Calculated properties

[r2SCAN+D3(BJ)-ATM] Hf3Ir3GaGe2 (P-62m, no. 189) (remark: doubtful: it includes the strain energy of another functional's geometry): formation energy = -0.94 eV/atom